With r²SCAN+SOC, we obtain for Pd8Pt2Ag [No. 12] an orbital moment of Pt with magnetisation in the [−0.27 0 1] direction of 0.183 μB and a μ_orb of Pt (spins ∥ b) of 0.164 μB.
With r2SCAN, we obtain for Ca5Al2Sn [No. 140] a maximum ρλ over the transport axes of 89.2 ×10⁻¹⁶ Ω m².
With r2SCAN, we obtain for EuPtIn [No. 62] an electric field gradient Vzz at Pt of 22.8 ×10²¹ V/m² and an electric field gradient asymmetry η at the platinum nucleus of 0.37.
With r2SCAN, we obtain for La2Ir4ZnAs3 [No. 115] a highest-frequency Zn NQR line of 0.119 MHz.
With r²SCAN+U shifted to the HSE06 gap, we obtain for LaCe2O4Br [P2/m] a zero-frequency electronic refractive index of 2.00, a high-frequency dielectric constant of 4.00, a refractive index at 589 nm of 2.10, a long-wavelength birefringence of 0.058, a Δn at 589 nm of 0.089 and a lowest photon energy with direct absorption coefficient α_dir ≥ 1 μm⁻¹ of 2.24 eV.
Calculations on Ba3LaIr2O9 [C2/c] with r2SCAN yield an electric field gradient Vzz at Ir of 31.2 ×10²¹ V/m² and an electric field gradient asymmetry η at the iridium nucleus of 0.12.
With r²SCAN with HSE06 band edges, we obtain for the point defect O_i in beta-gallium oxide a number of unpaired electrons (q = +2) of 0.00.
With r²SCAN+SOC, we obtain for CrFeB [No. 46] a magnetocrystalline anisotropy coefficient of 0.33 MJ/m³ and a magnetocrystalline anisotropy energy of 0.029 meV per magnetic atom.